PtGe<sub>4</sub> [P3<sub>1</sub>21, #152] | GGA-PBEsol | lowest zone-centre optic mode frequency (negative when imaginary) 66.34 1/cm
MgHgPb<sub>2</sub>As<sub>4</sub> [I-4, #82] | GGA-PBEsol | lowest zone-centre optic mode frequency (negative when imaginary) 28.87 1/cm
TaVSe5 [P-1] | PET-OMAD-S (machine-learned potential) | lowest zone-centre optic mode frequency (negative when imaginary) 61.44 1/cm
Mo<sub>3</sub>PtS<sub>4</sub>Te<sub>4</sub> [R3m, #160] | MACE-MPA-0 (machine-learned potential) | lowest zone-centre optic mode frequency (negative when imaginary) 58.31 1/cm
MgNi<sub>8</sub> [I4/mmm, #139] | MACE-MPA-0 (machine-learned potential) | lowest zone-centre optic mode frequency (negative when imaginary) 139.1 1/cm
MnRhNiAl [Pmmm] | GGA-PBEsol | lowest zone-centre optic mode frequency (negative when imaginary) 162.0 1/cm
VTaCSe<sub>2</sub> [P3m1, #156] | HSE06+D3(BJ) | lowest zone-centre optic mode frequency (negative when imaginary) 117.5 1/cm
CsTlNaYCl6 [F-43m] | GGA-PBEsol (remark: doubtful) | lowest zone-centre optic mode frequency (negative when imaginary) -57.20 1/cm